1. VAlSr$_2$O$_6$ in Fm$\bar{3}$m, #225: PET-MAD-S 1.6 (machine-learned potential) compression modulus 184 GPa